{"formula": "Al2MnCu", "sg": "P4/mmm", "xc": "GGA-PBE", "formation enthalpy [eV per atom]": -0.3}
{"formula": "CdZn2S2Te", "sg": "#44", "xc": "r2SCAN+D3(BJ)", "remark": "doubtful: it includes the strain energy of another functional's geometry", "formation enthalpy [eV per atom]": -0.8}
{"formula": "NbMn2Al", "sg": "#225", "xc": "SevenNet-l3i5 (machine-learned potential)", "formation enthalpy [eV per atom]": -0.3}
{"formula": "ScInN2", "sg": "#8", "xc": "MACE-MPA-0 (machine-learned potential)", "formation enthalpy [eV per atom]": -0.8}
{"formula": "NbMoSi4", "sg": "#67", "xc": "GGA-PBEsol", "formation enthalpy [eV per atom]": -0.6}
{"formula": "β-SnSe", "sg": "Cmcm", "xc": "rev-vdW-DF2", "formation enthalpy [eV per atom]": -0.5, "lab value": "formation enthalpy -94.5 kJ/mol, or -0.49 eV/atom (β, 298 K)"}
{"formula": "Mo6SiAs", "sg": "#200", "xc": "GGA-PBE", "formation enthalpy [eV per atom]": -0.2}
{"formula": "ZnSnN2 (zinc tin nitride)", "sg": "#156", "xc": "GGA-PBEsol", "formation enthalpy [eV per atom]": 0.0}
{"formula": "In3GaS4", "sg": "#121", "xc": "LDA", "formation enthalpy [eV per atom]": -0.6}
{"formula": "VHfCN", "sg": "#119", "xc": "rev-vdW-DF2", "remark": "doubtful: it includes the strain energy of another functional's geometry", "formation enthalpy [eV per atom]": -1.2}
{"formula": "LaSbSc2O6", "sg": "#155", "xc": "GGA-PBE", "remark": "doubtful: it includes the strain energy of another functional's geometry", "formation enthalpy [eV per atom]": -3.0}
{"formula": "Pb3Si", "sg": "#156", "xc": "GGA-PBE", "formation enthalpy [eV per atom]": 0.4}
{"formula": "MgReSbBi", "sg": "#139", "xc": "MACE-MPA-0 (machine-learned potential)", "formation enthalpy [eV per atom]": 0.4}
{"formula": "TiSiC2", "sg": "R3m", "xc": "TPSS", "formation enthalpy [eV per atom]": -0.2}
{"formula": "HgGaSeTe", "sg": "P-6m2", "xc": "PBE+D3(BJ)", "formation enthalpy [eV per atom]": -0.2}
{"formula": "TlTaS3", "sg": "#62", "xc": "GGA-PBEsol", "remark": "doubtful: it includes the strain energy of another functional's geometry", "formation enthalpy [eV per atom]": -0.8}
{"formula": "Nb5C6", "sg": "#193", "xc": "rev-vdW-DF2", "remark": "doubtful: it includes the strain energy of another functional's geometry", "formation enthalpy [eV per atom]": -0.1}
{"formula": "PbBi2Te4", "sg": "#119", "xc": "GGA-PBE", "formation enthalpy [eV per atom]": -0.2, "lab value": "PbBi2Te4 (R-3m): formation enthalpy -150 kJ/mol"}
{"formula": "Al4PAs3", "sg": "#121", "xc": "PBE+D3(BJ)", "formation enthalpy [eV per atom]": -0.5}
{"formula": "Zr2Si3C3Sn2", "sg": "#160", "xc": "LDA", "formation enthalpy [eV per atom]": 0.2}
{"formula": "V2CrFe", "sg": "#123", "xc": "GGA-PBE", "formation enthalpy [eV per atom]": -0.2}
{"formula": "Ba2RuTaO6", "sg": "#123", "xc": "GGA-PBEsol", "formation enthalpy [eV per atom]": -2.5}
{"formula": "Ni2GeSi", "sg": "#26", "xc": "RPBE", "remark": "doubtful: it includes the strain energy of another functional's geometry", "formation enthalpy [eV per atom]": -0.3}
{"formula": "CsLaBi2O7", "sg": "#123", "xc": "SevenNet-l3i5 (machine-learned potential)", "formation enthalpy [eV per atom]": -1.5}